Simulation summary

Calculations on BaSrF4 (space group P4/mmm) (-1% biaxial strain in the (100) plane) with PBE yield a calculated smallest valence-to-conduction band gap at the same k-point of 6.629 eV.
With rSCAN, we obtain for NbTaO5 (space group I4mm, no. 107) a calculated smallest valence-to-conduction band gap at the same k-point of 1.593 eV.